First-principles data

PdPt3Si8 (C2/m) / r²SCAN / E_f: -0.36 eV per atom
Ag₂CrCs₂Te₄ (#12) / r2SCAN+rVV10 / E_f: -0.62 eV per atom
eta-Cu₂OTi₄ / HSE06 (remark: doubtful: it includes the strain energy of another functional's geometry) / E_f: -0.91 eV per atom
Ag₂Au₆Ge (#65) / GGA-PBEsol / E_f: 0.02 eV per atom
MnP-type molybdenum monoarsenide / HSE06 / E_f: -0.30 eV per atom
Ag₂InY (#225) / PET-OMat-S (machine-learned potential) / E_f: -0.38 eV per atom
ordered K₀.₅Li₀.₅NbO₃ (#146) / r²SCAN / E_f: -2.79 eV per atom
Al₃CoTi₄ (#8) / r²SCAN / E_f: -0.24 eV per atom
inverse Heusler AlCoFe₂ / PET-OMat-S (machine-learned potential) / E_f: -0.27 eV per atom
Br₃CsIn (#2) / HSE06 / E_f: -1.43 eV per atom
RuCo2Ni2RhAl6 (Pmm2) / r²SCAN / E_f: -0.74 eV per atom
N₂VY (#194) / r²SCAN / E_f: -1.42 eV per atom
NbNi2Te2Se (P21/m), sheet, 1 layer / HSE06+D3(BJ) (remark: doubtful: it includes the strain energy of another functional's geometry) / E_f: -0.33 eV per atom
AgCuLaY (#216) / HSE06 (remark: doubtful: it includes the strain energy of another functional's geometry) / E_f: -0.22 eV per atom
NbV3B4 (Cm) / RPA@r2SCAN / E_f: -0.80 eV per atom
B₂FeNb₂ (#127) / MACE-MPA-0 (machine-learned potential) / E_f: -0.61 eV per atom
PtTe₂Ti₆ (#189) / HSE06 (remark: doubtful: it includes the strain energy of another functional's geometry) / E_f: -0.65 eV per atom
CdMgO₃Zn (#10) / HSE06 (remark: doubtful: it includes the strain energy of another functional's geometry) / E_f: -1.68 eV per atom
Cs₂Pt₃S₄ (#69) / GGA-PBEsol / E_f: -0.78 eV per atom
cadmium silicon phosphide chalcopyrite / GGA-PBEsol / E_f: -0.21 eV per atom [experiment: formation enthalpy -108.8 kJ/mol]
GeNi₃Te₂ (#194) / rMS-RPBEl (remark: doubtful: it includes the strain energy of another functional's geometry) / E_f: -0.30 eV per atom
pyrite-type zinc diselenide / MACE-MPA-0 (machine-learned potential) / E_f: -0.34 eV per atom
Mo₂NbSe₆Te₂V (#44) / rev-vdW-DF2 / E_f: -0.62 eV per atom
CoRh₂Se₆ (#12) / HSE06 (remark: doubtful: it includes the strain energy of another functional's geometry) / E_f: -0.47 eV per atom